DFT results

| crystal | space group | method | volume-normalised absorption cross-section of a small spherical particle in water over 400–700 nm [μm²/μm³] | volume-normalised absorption cross-section of a small spherical particle in water over 700–1350 nm [μm²/μm³] |
|---|---|---|---|---|
| Pt3Zn4 | R-3m | DFT (r2SCAN) | 22 | 4.3 |
| Mg6NiRh5 | Immm | DFT (r2SCAN) | 24 | 6.4 |